Computed values

According to optB88-vdW//rev-vdW-DF2, the reaction NiCp2* → Ni(Cp)* + (Cp)* on Ni/Si-terminated NiSi(010) (axes b < a < c) (remark: the same calculation in rev-vdW-DF2 missed its lab check; the path may rise further; only an estimate, as no saddle converged) has a transition-state energy relative to the adsorbed reactant of 1.02 eV and a TS energy vs. gas-phase reactant of -1.05 eV.
According to rev-vdW-DF2, the reaction Ru(cyclo[C(CHCH3)CHCHCHCH])(dmpd)* → Ru(dmpd)* + cyclo[C(CHCH3)CHCHCHCH]* on Ru(0001) (dmpd: 2,4-dimethylpentadienyl) (remark: this method missed its lab check; an adsorbate's ring lies on the surface, and has nearly left its metal) has a transition-state energy relative to the adsorbed reactant of 0.66 eV.
At the RPBE//rev-vdW-DF2 level, the loss of one O atom from adsorbed CCCHO to the Ir(100) surface, leaving CHCC* and O* shows a transition-state energy relative to the adsorbed reactant of 0.90 eV.
At the rev-vdW-DF2 level, the reaction MoI4* → MoI3* + I* on Mo(110) precovered with 10.7 Si per nm² (1.12 nm² cell) (remark: this method missed its lab check on clean surfaces' barriers; an adsorbed state may be short-lived) shows a transition-state energy relative to the adsorbed reactant of 0.05 eV.
At the rev-vdW-DF2 level, the reaction CH2CHCH* → C2H2* + CH2* on Al-terminated NiAl(100) (remark: this method missed its lab check) shows a transition-state energy relative to the adsorbed reactant of 1.24 eV.
At the r²SCAN+rVV10//rev-vdW-DF2 level, the dissociation of adsorbed Rh(CH2CHCH2)(CO)2 into adsorbed Rh(CH2CHCH)(CO)2 and H on H-precovered Rh(211) (11.2 H atoms per nm²) (surface cell area 1.07 nm²) (remark: the same calculation in rev-vdW-DF2 missed its lab check on clean surfaces' barriers; the layer rearranges into a higher form than its reference, and a lower one may exist; the slab's lower magnetic state isn't used) shows a transition-state energy relative to the adsorbed reactant of 0.63 eV and a TS energy vs. gas-phase reactant of -3.33 eV.
According to r²SCAN+rVV10//rev-vdW-DF2, the reaction AlH(iPr-amd)* → AlH* + iPr-amd* on Al/Cu-terminated θ-CuAl2(101) (iPr-amd: N,N'-diisopropylacetamidinate) (remark: the same calculation in rev-vdW-DF2 missed its lab check) has a transition-state energy relative to the adsorbed reactant of 0.85 eV.
At the optB88-vdW//rev-vdW-DF2 level, the elementary step CCHCHCHCHC* → CCHCHCCHC* + H* at the Al/Ru-terminated (110) surface of RuAl (remark: the same calculation in rev-vdW-DF2 missed its lab check) shows a transition-state energy relative to the adsorbed reactant of 0.69 eV.
At the r²SCAN+rVV10//rev-vdW-DF2 level, the elementary step SiCl2N(CH3)2* → SiClN(CH3)2* + Cl* at the Co/Si-terminated (110) surface of CoSi2 (remark: the same calculation in rev-vdW-DF2 missed its lab check) shows a transition-state energy relative to the adsorbed reactant of 0.38 eV.
According to rev-vdW-DF2, the dissociation of adsorbed Si2H6 into adsorbed SiH3SiH2 and H on Br-covered, Si-terminated tetragonal MoSi2(112) (6.5 Br nm⁻²) (surface cell area 1.24 nm²) (remark: this method missed its lab check on clean surfaces' barriers; the surface itself rearranges; the layer has a lower arrangement that the search missed) has a transition-state energy relative to the adsorbed reactant of 0.91 eV.